Computed values

| crystal | case | functional | remark | result |
|---|---|---|---|---|
| a-InGaZnO$_4$ model prepared by cooling at 3 K/ps | Ga atom (bonded to 4 O; 3.99 Å from the defect) at interstitial H (charge +1; as a hydroxyl; nearest metals Zn at 2.3 Å, Ga at 2.4 Å, In at 2.5 Å, In at 2.8 Å and Zn at 3.0 Å) | r2SCAN meta-GGA | such values missed their lab check; a learned potential made the glass; includes a lasting rearrangement of the glass | gallium-71 quadrupolar coupling C_Q 24.1 MHz; electric-field-gradient (EFG) asymmetry η 0.16 |
| amorphous SiO2 with 4.1 OH per nm² | reaction O-H* + MoF6 → O-MoF5* + HF at a full inhibitor layer of (dimethylamino)trimethylsilane (bound by SiMe3(NMe2) + H* → SiC3H9* + C2H7N; 2.8 per nm²), less one molecule per cell,, 1.45 nm² cell, gas at 10 Pa | transition-state theory on rev-vdW-DF2//r2SCAN+rVV10 | not checked against measurements; one patch of a glass that a learned potential made; the slab has a lower form; with estimated vibrations | E$_a$(from adsorbed state, 400 °C) in the Arrhenius rate law 0.98 eV; log k (base 10, k in s⁻¹) for the surface reaction from the adsorbed state at 400 °C 3.9; log10 k$_r$ (reverse reaction, k$_r$ in s⁻¹) at 400 °C 6.9; log10 γ (γ = reaction probability per collision) at 400 °C -10.1 |